We ran DFT (PBE) on BiTiO3 (R-3c) and found that its DOS within ~0.4 eV of EF is 0.455 states/eV per atom.